1. tetragonal LiInH₄ [I4₁/a]: r²SCAN+rVV10 calculated band gap 3.34 eV
2. α-MnTe [P63/mmc]: hybrid DFT (HSE06) calculated band gap 1.37 eV [experimental value: optical gap 1.25 eV (hexagonal, 300 K, optical absorption and reflection)]